Simulation summary

Formula & System & Method & FWHM at 300 K of the luminescence from hole capture by a centre of charge 0 [eV] \\
\hline
monazite-type strontium selenate & H interstitial defect ($\mathrm{H_{i}}$) & r2SCAN with HSE06 band edges & 0.85 \\